DFT results

bare Ir(111), F atom (bonded to Mo; F-Mo 1.84 Å; one of 2 alike) of intact adsorbed MoF6, coverage 0.98 per nm² by RPBE ΔSCF on r2SCAN+rVV10 geometries (remark: its lab check passed, but had no case like this; partly dissociated, with a bond stretched by over 18%) → EB(F 1s) (EF = 0, calibrated to one experimental line) 683.36 eV
Al2O3 on InGaZnO4 (both amorphous), added F atom (bonded to 2 Al at 1.76 to 1.98 Å with an angle of 113°; 4.2 Å into the amorphous Al2O3 from the interface) at an O vacancy with added 2 F (charge 0; 5.6 Å into the amorphous Al2O3 from the interface) in a stack by HSE06 ΔSCF (remark: atoms' shifts narrowly missed their lab check; one small model of the interface) → F 1s binding energy relative to the valence band maximum of amorphous InGaZnO4, calibrated to one measured peak 683.10 eV
α-cristobalite SiO2 (101) with silanol number αOH = 4.9 nm⁻² (single silanols), F atom (in C2H5F4W; bonded to W; accepting an H bond from O; one of 3 alike) of the adsorbed product of the step O-WF5* + BEt3 → O-WEtF4* + BEt2F (earlier: WF6 binds at O-H and loses F as HF), coverage 0.61 per nm² by PBEsol ΔSCF on r2SCAN+rVV10 geometries (remark: its lab check passed, but had no case like this; the product may have lower forms) → F 1s binding energy (referenced to the vacuum level of the adsorbate-free surface, calibrated to one measured line) 691.30 eV
bare α-Al2O3(0001), F atom (bonded to Al of the surface) of reacted HF (split into F (on Al) and H (on O)), coverage 0.73 per nm² by PBEsol ΔSCF on r2SCAN+rVV10 geometries (remark: its lab check passed, but had no case like this; other products may be lower) → F 1s binding energy (referenced to the vacuum level of the adsorbate-free surface, calibrated to one measured line) 689.61 eV
bare TiN(100), F atom (in F2S, which has no bond to the surface; bonded to S; one of 2 alike) of reacted SF6 (split into F2S (with no bond to the surface) and 4 × F (on Ti)), coverage 0.86 per nm² by r2SCAN ΔSCF on r2SCAN+rVV10 geometries (remark: its lab check passed, but had no case like this; other products may be lower; a charge-transfer final state, so the main line may lie higher) → EB(F 1s) (EF = 0, calibrated to one experimental line) 686.10 eV
clean monoclinic HfO2(-111) surface, F atom (bonded to Hf of the surface) of reacted ClF3 (split into ClF (on O) and 2 × F (on Hf)), coverage 0.76 per nm² by HSE06 ΔSCF on r2SCAN+rVV10 geometries (remark: its lab check passed, but had no case like this; other products may be lower) → F 1s binding energy (referenced to the vacuum level of the adsorbate-free surface, calibrated to one measured line) 689.71 eV
Ru(0001), with a quarter layer of O in hcp hollows (2×2), F atom (bonded to Hf, and to Ru of the surface; one of 2 alike) of intact adsorbed HfF4, coverage 0.99 per nm² by RPBE ΔSCF on r2SCAN+rVV10 geometries (remark: its lab check passed, but had no case like this) → EB(F 1s) (EF = 0, calibrated to one experimental line) 683.97 eV
clean Rh(111), F atom (bonded to Ti, and to Rh of the surface; one of 3 alike) of intact adsorbed TiF4, coverage 1.01 per nm² by PBEsol ΔSCF on r2SCAN+rVV10 geometries (remark: its lab check passed, but had no case like this) → EB(F 1s) (EF = 0, calibrated to one experimental line) 683.48 eV